clean (10-10)-oriented AlN surface, surface Al atom (bonded to 4 N, and to In of the adsorbate; 1.0 Å below the adsorbate-free surface's top heavy atom) beside intact adsorbed InMe3, coverage = 1.08/nm2 | HSE06 ΔSCF on r2SCAN+rVV10 geometries (remark: its lab check passed, but had no case like this; partly dissociated, with a bond stretched by over 18%; its calibration, in a metal, may not carry over; at best metastable, as a reacted form is lower) | Al 2p3/2 BE (vs. E$_{vac}$ of the adsorbate-free surface, one-point calibration to experiment): 77.49 eV